Computed values

Q: What does r2SCAN+rVV10 shifted to the HSE06 gap give for Li3YBr6 in C2/c?
A: The principal refractive index at 589 nm (axis nearly normal to the ab plane) is 1.87, the n (λ = 589 nm, E at 4° to a) is 1.89 and the index of refraction along b at a wavelength of 589 nm is 1.89.